Calculated properties

According to DFT-PBEsol, SnAlCuS4 (I-4) (remark: doubtful) has a mean electronic relative permittivity of 7.806 and a long-wavelength refractive index (mean over directions) of 2.794.

According to DFT (r2SCAN), BaSrAl3GaO8 (P3) has a mean electronic relative permittivity of 2.998, a long-wavelength refractive index (mean over directions) of 1.731 and a birefringence (extraordinary less ordinary index) of -0.036.